MACE-MPA-0 (machine-learned potential) predicts that AlSb [P4/mmm] has an E_f of 0.21 eV atom⁻¹. Experiment gives AlSb (F-43m) a formation enthalpy of -50.2 kJ/mol.